Simulation summary

* a-Al2O3 (7.2 OH/nm²), reaction O-H* + MoO2Cl2 → O-MoO2Cl* + HCl at a full inhibitor layer of trimethoxy(phenyl)silane (bound by SiPh(OMe)3 + H* → SiC8H11O2* + CH4O; 1.8 per nm²), 1.11 nm² supercell, gas pressure 10 Pa: transition-state theory on r²SCAN+rVV10 (remark: not checked against measurements; one patch of a glass that a learned potential made; the slab has a lower form; with estimated vibrations) log10 of net reaction events per site per second at 250 °C, disregarding competing reactions -1.9, log10 of net reaction events per site per second at 400 °C, disregarding competing reactions -1.8, log10 of net reaction events per site per second at 550 °C, disregarding competing reactions -1.7
* bare Pt(111), reaction [C4H9S]* + MoCl5 → Cl* + [C4H9S]MoCl4 at a full inhibitor layer of butanethiol (bound by BuSH → C4H9S* + ½ H2; 5.4 per nm²), 1.67 nm² cell, gas at 10 Pa: transition-state theory on r²SCAN+rVV10 (remark: not checked against measurements; each molecule is taken to wait as the bound ion; the separated products may be too high; with estimated vibrations) Arrhenius activation energy for desorption of the gaseous product at 400 °C 1.55 eV, log10 of the product desorption prefactor in s⁻¹ (400 °C) 20.0, log10 of the desorption rate constant of the gaseous product in s⁻¹ at 400 °C 8.4
* amorphous SiO2 with 4.1 OH per nm², reaction RuCpEt(CO)2 → Ru(C5H5)Et(CO)* + CO (RuCpEt(CO)2 = dicarbonyl(cyclopentadienyl)(ethyl)ruthenium) at a full inhibitor layer of acetic acid (bound by AcOH + OH* → C2H3O2* + H2O; 3.4 per nm²), 1.45 nm² cell, gas at 10 Pa: transition-state theory on optB88-vdW//r²SCAN+rVV10 (remark: not checked against measurements; an unconfirmed saddle; one patch of a glass that a learned potential made; the separated products may be too high; the slab has a lower form; with estimated vibrations) log10 of net reaction events per site per second at 150 °C, disregarding competing reactions -17.2, log10 of net reaction events per site per second at 250 °C, disregarding competing reactions -14.1, log10 of net reaction events per site per second at 350 °C, disregarding competing reactions -11.9
* amorphous HfO2 with 6.7 OH per nm², reaction HfCl4 → HfCl3* + Cl* at a full inhibitor layer of pivalic acid (bound by tBuCOOH + OH* → C5H9O2* + H2O; 3.3 per nm²), 1.19 nm² cell: rev-vdW-DF2//r²SCAN+rVV10 (remark: not checked against measurements; a product has no bond to the surface, and might desorb; a surface atom is drawn up, over an unknown barrier; one patch of a glass that a learned potential made) reaction energy with the products still adsorbed, referenced to the separated reactants -0.08 eV